DFT results

Q: What does r²SCAN+rVV10 give for the (100) facet of α-germanium monoselenide (top layer Ge, then Se)?
A: The outer atoms move out from slab middle (Ge) is -0.04 Å.

Q: What does r2SCAN meta-GGA give for Al and Nb on each other's sites in Nb3Al2N (P4_132, no. 213) (charge: 0)?
A: The energy to exchange two nearby atoms is 2.39 eV.

Task: estimate the r²SCAN+rVV10 with HSE06 band edges result for V on Sn's site in Ag2SnTe2Se (Cmc21).
Answer: unpaired electrons (charge 0) 1 and unpaired electrons (charge -1) 2

Task: estimate the DD-RSH-CAM result for a missing O atom (v_O) in xenotime-type holmium orthoarsenate (remark: further charges may be stable; 4f levels left out).
Answer: transition level above valence band (+2/0) 3.76 eV and transition level below conduction band (+2/0) 4.35 eV

Q: What does CCSD(T) embedded in RPA+ give for O migration by the vacancy mechanism in Al2O3 (corundum, charge +2) (remark: not checked against measurements)?
A: The migration barrier (one hop, over the second shortest distance, 2.62 Å) is 1.96 eV.

Task: estimate the r²SCAN with HSE06 band edges result for a N-on-S antisite defect (N_S) in calcium thiocyanate (C2/c, no. 15) (in equilibrium with the phases into which the crystal would decompose).
Answer: formation energy with Fermi level at valence band top (charge +1) 1.31 eV, formation energy with Fermi level at valence band top (charge 0) 1.82 eV and formation energy with Fermi level at valence band top (charge -1) 3.23 eV

Q: What does r²SCAN with HSE06 band edges give for Al replacing Si (Al_Si) in alpha-silicon nitride (site 6c at 0.09 0.83 0.29, in the growth that favours it most) (remark: further charges may be stable)?
A: The formation energy with Fermi level at valence band top (charge 0) is 1.97 eV and the formation energy with Fermi level at valence band top (charge -1) is 3.08 eV.

Task: estimate the r2SCAN meta-GGA result for the (101) surface of MgMnPd6 (I4mm) (ending in Pd over Pd and Mn).
Answer: work function 4.62 eV

Task: estimate the r²SCAN+rVV10 result for RbCd3Br7 (C2/m, no. 12).
Answer: formation energy -1.17 eV per atom

Task: estimate the HSE06 hybrid DFT result for Al replacing Hf (Al_Hf) in ordered BaHf0.5Ti0.5O3 (P4mm, no. 99).
Answer: transition level above valence band (+1/-1) 0.68 eV and transition level below conduction band (+1/-1) 3.38 eV

Q: What does r2SCAN meta-GGA give for the (001) facet of Sr3Fe2O8 (C2/m, no. 12) (top layer Sr, then 2 O)?
A: The surface energy is 0.66 J/m².

Q: What does HSE06 hybrid DFT give for As replacing Si adjacent to Cl replacing C (As_Si–Cl_C) in 4H-silicon carbide (P6_3mc, no. 186)?
A: The binding energy (positive if they attract) (As_Si(+1) + Cl_C(+2) → As_Si–Cl_C(+3)) is -0.45 eV, the binding energy (positive if they attract) (As_Si(+1) + Cl_C(+1) → As_Si–Cl_C(+2)) is 0.88 eV, the binding energy (positive if they attract) (As_Si(+1) + Cl_C(0) → As_Si–Cl_C(+1)) is 1.11 eV, the binding energy (positive if they attract) (As_Si(+1) + Cl_C(-1) → As_Si–Cl_C(0)) is 1.39 eV and the binding energy (positive if they attract) (As_Si(+1) + Cl_C(-1) + e⁻ → As_Si–Cl_C(-1)) is 1.42 eV.

Q: What does r2SCAN meta-GGA give for the (311) facet of VIrGe (F-43m, no. 216) (top layer V, then Ge, from the bulk band edges)?
A: The electron affinity is 4.16 eV.

Q: What does r²SCAN+rVV10 with HSE06 band edges give for a Mg-on-Hg antisite defect (Mg_Hg) in ordered Mg0.25Hg0.75Se (P-43m, no. 215) (in the growth that favours it most)?
A: The formation energy with Fermi level in mid gap is -0.01 eV.

Q: What does r²SCAN+rVV10 give for a neutral Se vacancy in trigonal Se (P3121) (Se-rich)?
A: The unrelaxed formation energy is 1.65 eV and the change of net moment is 0.0 μB.

Q: What does r²SCAN+rVV10 give for a neutral missing S atom (v_S) in chalcostibite copper antimony disulfide (Pnma, no. 62) (site 4c at 0.38 0.25 0.6, S-rich)?
A: The unrelaxed formation energy is 2.59 eV and the change of net moment is 0.0 μB.